| Compound | Symmetry | Case | Functional | Remark | Result |
|---|---|---|---|---|---|
| third intermediate in the aqueous cleavage of the Si-N bond of Si(NHSiH3)2F-NHSiH3 (a cluster model of silicon nitride) by water (helped by ethylenediamine) | - | 3 further explicit waters, etchant at 1 mol/L, associative path; at this point: adduct | B3LYP-D4/C-PCM | - | internuclear distance of the scissile Si–N bond to the leaving group 2.037 angstrom; Si–O distance to the incoming group 1.670 angstrom; new bond–leaving group bond angle 87 degrees |
| MgO | Fm-3m | in tension along [110], other stresses relaxed | HSE06 on r2SCAN geometries | past the first instability in r2SCAN; on a coarse k-mesh that may miss the band edges | bandgap at the r2SCAN peak stress 3.64 eV |
| amorphous Si3N4 with 4.3 NH2 and 4.3 NH per nm² | - | reaction N-H* + Hf(OtBu)4 → N-Hf(OtBu)3* + tBuOH (Hf(OtBu)4 = tetrakis(tert-butoxo)hafnium) at a full inhibitor layer of acetylacetone (enol) (bound by Hacac + NH2* → C5H7O2* + NH3; 3.4 per nm²), 1.16 nm² cell | rev-vdW-DF2//r2SCAN+rVV10 | not checked against measurements; from a constrained structure, not a true saddle; its edge-sharing tetrahedra may be unusually reactive; one patch of a glass that a learned potential made; other bonds change too; the slab has a lower form | transition-state energy relative to the separated reactants 7.45 eV; shift of the transition-state energy by the inhibitor, inhibited less uninhibited surface, each at its best site 8.09 eV |
| non-crystalline In–Ga–Zn oxide with [In]:[Ga]:[Zn] = 2:1:2 | - | O atom (bonded to 1 Ga and 3 Zn; 2.70 Å from the defect) at an O vacancy (charge 0; the missing O was bonded to 1 In and 2 Ga; nearest metals Ga at 1.6 Å, Ga at 1.6 Å, In at 2.7 Å, Ga at 3.2 Å and Zn at 3.3 Å) | LAK on r2SCAN geometries | such values missed their lab check; a learned potential made the glass; the sign means little, as η is near 1 | ¹⁷O QCC (C_Q) -1.66 MHz |
| AlPt2 | Pnma | - | r2SCAN+rVV10//rev-vdW-DF2 | - | formation enthalpy at 298 K including harmonic vibrational contributions -0.886 eV/atom |
| loss of one H atom from adsorbed CH3CH(CH3)CH3 to the Al/Sc-terminated Al3Sc(111) surface, leaving CH3CH(CH2)CH3* and H* | - | - | harmonic transition-state theory on RPBE//rev-vdW-DF2 | the reactant is unbound in this method, so this means little | log10 of the rate constant of the forward reaction in s⁻¹ at 200 °C -3.8; log10 of the rate constant of the forward reaction in s⁻¹ at 300 °C -1.0; log10 of the rate constant of the forward reaction in s⁻¹ at 400 °C 0.9 |
| first transition state in the aqueous cleavage of the Si-N bond of Si(OH)3-NHSiH3 (a cluster model of silicon nitride) by HF2⁻ with NH4⁺ | - | 3 further explicit waters, etchant at 1 mol/L, its parts already together, associative path; at this point: Si-F forms | B3LYP-D4/C-PCM | - | internuclear distance of the scissile Si–N bond to the leaving group 1.711 angstrom; magnitude of the imaginary frequency ν‡ 121 cm-1; length of the forming Si–F bond 2.195 angstrom; attack angle relative to the bond to the leaving group 81 degrees |
| gaseous OsOCl3⁺ | - | triplet, cation of: trichlorooxoosmium | ωB97X-D3(BJ) | - | internuclear separation R(Os–O) 1.647 angstrom; Os(center)–Cl(ligand) distance 2.161 angstrom; angle Cl-Os-Cl 105 degrees; θ(Cl–Os–O) 114 degrees |
| otherwise H-passivated Si(001)-2×1 surface with Ge as the topmost atomic layer | - | reaction AsHC(CH3)3* → AsH2* + CH2C(CH3)2(g) (β-hydride elimination; the group's β H atom goes to the As atom that bore the alkyl) at the two atoms of one dimer (Ge-AsHC(CH3)3 and Ge-H), 2.36 nm² surface cell | r2SCAN+rVV10 | not checked against measurements; a lower path may exist; a structure isn't fully relaxed | forward activation energy 2.21 eV; reverse reaction barrier relative to the adsorbed product state 1.23 eV |
| clean tungsten (110) surface | - | reaction [C2H5O]* + HfCp(NMe2)3 → NMe2* + [C2H5O]Hf(C5H5)(NMe2)2 (HfCp(NMe2)3 = (cyclopentadienyl)tris(dimethylamido)hafnium) at a full inhibitor layer of ethanol (bound by EtOH → C2H5O* + ½ H2; 6.7 per nm²), less one molecule per cell,, 1.48 nm² periodic slab, gas held at 10 Pa | transition-state theory on optB88-vdW//r2SCAN+rVV10 | not checked against measurements; a structure isn't fully relaxed; from a constrained structure, not a true saddle; its electronic state is in doubt; the final products' energy is unknown; the reference layer relaxed to a lower form; with estimated vibrations | log10 of the net rate per site in s⁻¹ at 150 °C, ignoring competing reactions -46.0; log10 of the net rate per site in s⁻¹ at 250 °C, ignoring competing reactions -38.6; log10 of the net rate per site in s⁻¹ at 350 °C, ignoring competing reactions -33.5 |
| alpha-quartz O2Si | - | Ca_i, at the lowest point of the migration energy curve | r²SCAN | not checked against measurements | lowest eigenvalue of the elastic dipole tensor in charge state +2, with the Fermi level at the VBM (positive for lattice expansion) 0.6 eV; middle principal elastic dipole moment at charge +2, Fermi level at VBM (sign convention: positive expands the crystal) 1.2 eV; P1 in the +2 charge state for EF = Ev (elastic dipole principal values ordered P1 ≥ P2 ≥ P3, positive for dilatation of the crystal) 7.9 eV |
| amorphous In-Ga mixed oxide with a molar In-to-Ga ratio of 1:1 | - | O atom (bonded to 1 In and 2 Ga at 1.81 to 2.14 Å), quenched structure 1, no defects | LAK on r2SCAN geometries | such values missed their lab check; a learned potential made the glass | ¹⁷O QCC (C_Q) 4.00 MHz |
| bare TiN(100) surface | - | reaction [Cl]* + Ru(EtCp)2 → EtCp* + [Cl]Ru(EtCp) (Ru(EtCp)2 = bis(ethylcyclopentadienyl)ruthenium) at a full inhibitor layer of dichlorodimethylsilane (bound by SiMe2Cl2 → SiC2H6Cl* + Cl*; 1.7 per nm²), less one molecule per cell,, 1.78 nm² periodic slab, gas held at 10 Pa | transition-state theory on optB88-vdW//r2SCAN+rVV10 | not checked against measurements; with estimated vibrations | log10 of the net rate per site in s⁻¹ at 150 °C, ignoring competing reactions -28.6; log10 of the net rate per site in s⁻¹ at 250 °C, ignoring competing reactions -20.7; log10 of the net rate per site in s⁻¹ at 350 °C, ignoring competing reactions -16.9 |
| bare (001) face of TiSi2 in the C54 structure (Strukturbericht notation) | - | reaction Ru(chd)(CO)3 → Ru(CO)3* + chd* (with further changes of bonds; Ru(chd)(CO)3 = tricarbonyl(1,3-cyclohexadiene)ruthenium), 1.57 nm² supercell | RPBE//r2SCAN+rVV10 | r2SCAN+rVV10 missed its lab check on barriers; a lower path may exist; other bonds change too; the slab has a lower form | transition-state energy relative to the separated reactants -0.20 eV |
| a 2-atom Ru cluster on Si(100)-(2×1), with one F on each dimer atom | - | lowest form found, including any reaction with the surface | r2SCAN+rVV10 | an atom lies within the surface; it reacts with the surface, and a lower structure may well be missing | closest Ru···Ru contact within the cluster 3.11 angstrom; shortest interatomic distance to Si in the surface 2.26 angstrom; cluster net charge from Bader analysis -2.04 e; net Hirshfeld spin moment of the cluster 0.0 Bohr magnetons; cluster–support adhesion energy, E_adh (gas-phase cluster fixed in the adsorbed geometry as reference, positive for binding) 9.28 eV |
| free pair of neutral tellurium and rhenium atoms | - | energy: CM frame, scattering: classical, potential: repulsive part, state: lowest found | scalar-relativistic CCSD(T) | not checked against measurements | diffusion cross-section Q⁽¹⁾ at E = 100 eV 5.76 Å² |
| the gas-phase reaction Ga(OMe)3 + H2O → Ga(OH)(OMe)2 + MeOH | - | - | ωB97M-V//PBE0-D3(BJ) | not checked against measurements | reaction enthalpy at 298 K -3.3 kJ/mol; Gibbs free energy of reaction at 298 K and 1 bar -8 kJ/mol; Gibbs free energy of reaction at 500 K and 1 bar -13 kJ/mol; Gibbs free energy of reaction at 700 K and 1 bar -19 kJ/mol |
| thermal ALD of RhSi on Si-terminated MnP-type RhSi(011) (axes b < a < c) from RhCp(CO)2, then SiHCl3, then H2 | - | doses: 10 Pa for 2 s then 100 Pa for 10 s then 100 Pa for 10 s, with 5 s purges | a mean-field microkinetic model on optB88-vdW//rev-vdW-DF2 (worse than guessing on published processes) | this model missed its lab check; the model has no sink for the precursor's carbon, so any that stays limits growth; some by-products' volatility is assumed; self-limited growth, off the film's composition | net number of Rh atoms deposited per unit area per cycle at 300 °C 1.9 atoms/nm²; net number of Si atoms deposited per unit area per cycle at 300 °C 0.94 atoms/nm²; net number of Rh atoms deposited per unit area per cycle at 400 °C 4.0 atoms/nm²; net number of Si atoms deposited per unit area per cycle at 400 °C 1.9 atoms/nm² |
| amorphous InGaZnO4 (cooled at 3 K/ps) | - | O atom (of a hydroxyl; neighbours Zn at 1.94 Å (which has 4 O), In at 2.11 Å (5 O); H at 0.990 Å; 0.99 Å from the defect) at interstitial H (charge +1; as a hydroxyl; nearest metals Zn at 2.5 Å, In at 2.6 Å, Ga at 2.9 Å, Zn at 2.9 Å and Zn at 3.1 Å) | r2SCAN with a full core hole | such values missed their lab check; a learned potential made the glass; includes a lasting rearrangement of the glass | change in oxygen K-edge X-ray absorption onset energy from that of the same atom without the defect 1.49 eV; O K-edge XANES centroid shift (same atom, with defect minus without) 0.92 eV |
| tetragonal (P42/nmc) Hf0.5Zr0.5O2 doped with 6.25 at.% Ti (cation basis) | - | film constrained in plane to the (111) net of the polar phase, biaxially strained by -1%, own lowest-energy orientation, alloy modeled by one Hf15Zr15Ti2O64 SQS | r2SCAN+rVV10 | not checked against measurements; the tetragonal cell is distorted, and is tetragonal only on average | shortest axis of the pseudocubic unit cell 5.067 angstrom; middle pseudocubic lattice parameter 5.090 angstrom; longest pseudocubic lattice parameter 5.210 angstrom |
| GaF3(01-12) (5-fold-coordinated site) | - | ligand transfer F* + TiCl4 → Cl* + TiFCl3, which hands Cl to a top Ga atom (originally bonded to 5 F), 2.01 nm² surface cell | r2SCAN+rVV10 | not checked against measurements; the ligand ends on another atom | overall reaction energy, separated reactants to separated products -0.42 eV; energy of the desorbed gaseous product relative to its adsorbed state 0.58 eV |
| Ni at the Mo(110)/β-Si3N4(0001) coincidence interface | - | solute coverage 1 atom per 1.05 nm², 15:2 coincidence cell, 19.5° rotation, Si3N4 strained 3.6% and 1.5% | PBEsol | the same calculation in r2SCAN missed its lab check; an idealized interface, with no sites tried inside the Si3N4; the fracture surfaces are metastable | effect of solute on work of separation, per solute atom, Rice-Wang (positive = cohesion-enhancing, negative = embrittling), Mo-side fracture surface carrying the solute 0.84 eV |
| cyclo[C(CH2)CCHCHCH] adsorbed on Pt(111) | - | - | r2SCAN+rVV10//rev-vdW-DF2 | the same calculation in rev-vdW-DF2 missed its lab check | energy of formation from CH4(g) and H2(g) 6.20 eV |
| AB-type thermal ALD process for Ru on Ru(10-15) (A = Ru(acac)2(CO)2, B = N2H4) | - | doses: 10 Pa for 2 s then 100 Pa for 10 s, with 5 s purges, acac: acetylacetonate | a mean-field microkinetic model on optB88-vdW//rev-vdW-DF2 (worse than guessing on published processes) | this model missed its lab check; every site acts as a step edge in the model; the precursor already loosens a ligand as it lands; the model has no sink for the precursor's carbon, so any that stays limits growth; no growth of Ru, with solid C favoured; that may be false, as this functional puts deposition too far uphill | net number of Ru atoms deposited per unit area per cycle at 100 °C 0.00 atoms/nm²; net number of Ru atoms deposited per unit area per cycle at 200 °C 0.00 atoms/nm²; net number of Ru atoms deposited per unit area per cycle at 300 °C 0.049 atoms/nm² |
| ZrO2 glass | - | one H2O molecule, site of lowest insertion energy in one supercell, nearest atom of the unperturbed glass 2.34 Å from its center, tightest contact H–O 1.57 Å, thermal motion neglected | r2SCAN+rVV10 | a learned potential made the glass; for the intact gas, which may also react with the glass | ω_harm of the guest (7th highest mode, fixed host) 430 cm-1; ω_harm of the guest (8th highest mode, fixed host) 290 cm-1; ω_harm of the guest (9th highest mode, fixed host) 220 cm-1 |
| gaseous Rh(CO)(CNMe) | - | name: carbonyl(methyl isocyanide)rhodium | ωB97X-D3(BJ) | - | Hirshfeld charge on Rh 0.00 e; net Hirshfeld charge on coordinated CO -0.11 e; Hirshfeld charge on the methyl isocyanide ligand 0.12 e; Hirshfeld spin population on the Rh atom 1.02; Hirshfeld spin population on the carbonyl ligand -0.02; Hirshfeld spin population on the methyl isocyanide ligand 0.00 |
| ionizing collision of an electron with a free VO molecule yielding V + O⁺ + 2e | - | - | PBE0-D3(BJ)//ωB97X-D3(BJ) | not checked against measurements; a ground state's spin is unsure | thermodynamic energy threshold E_thr at 0 K 20.42 eV |
| gaseous OsI2 | - | name: osmium diiodide | ωB97M-V//ωB97X-D3(BJ) | not checked against measurements; probably a little low, as the bonds to iodine come out too short | electron affinity at the fixed neutral geometry 2.80 eV; vertical detachment energy (VDE) of the anion 2.88 eV |
| Si–O bond cleavage in Si(OH)3-OB(OH)2 (a borosilicate glass cluster model) by HF in aqueous solution | - | 3 added explicit waters, c(etchant) = 1 mol/L, associative path instead of the lowest path located | DLPNO-CCSD(T)/CBS//B3LYP-D4 plus ωB97M-V/SMD solvation | this method missed its lab check | Gibbs free energy barrier at 25 °C (largest rise from the reactants or any preceding minimum) 77.6 kJ/mol |
| process e⁻ + NiCl(OH) → NiCl + OH⁻ (dissociative attachment, gas phase) | - | - | B2GP-PLYP-D3(BJ)//ωB97X-D3(BJ) | not checked against measurements; spin-contaminated; an electronic state is unsure | thermodynamic energy threshold E_thr at 0 K 2.50 eV |
| gas-phase reaction W(iBu)Cl5 → WCl5 + iBu | - | - | PBE0-D3(BJ) | - | W-L bond length in the reactant (L = leaving ligand, bound through C) 2.177 angstrom; total bond order to the leaving ligand (Wiberg-Mayer analysis) 0.79; inverse compliance constant of the breaking bond 159 N/m; net Bader charge on the leaving group in the reactant -0.03 e; De to unrelaxed fragments 240 kJ/mol |
| coherent rutile TiO2/HfO2 multilayer with periodic (110) stacking | - | 1 and 1 cation planes in turn, stress-free, space group Pm, the ideal rutile cell's axes a ≤ b, single domain at 0 K and fixed strain | LDA | the same calculation in r2SCAN+rVV10 missed its lab check; the cell is polar, so this may be a frozen ferroelectric's response; undoped rutile TiO2 comes out much too soft | directionally averaged static relative permittivity εr 64.1; static permittivity ε⊥ perpendicular to the layers 44.8; εa(0) 37.8; static dielectric tensor component εbb 37.8; c-axis static dielectric constant 117 |